{"formula": "amorphous SiO₂ with 4.1 OH/nm²", "case": "band of the O-C stretch of CH3 bonded to O (the 2nd highest in wavenumber of 3 such; one mode per cell) at the reacting site before the step O-H* + O-Hf(OMe)3* → (O)2Hf(OMe)2* + MeOH (earlier: Hf(OMe)4 monomer binds at O-H and loses OMe as MeOH), 1.5 nm² per periodic cell", "xc": "PBEsol", "remark": "such values missed their lab check in r2SCAN+rVV10; one small patch, and a learned potential made the glass", "harmonic wavenumber [cm-1]": 1159}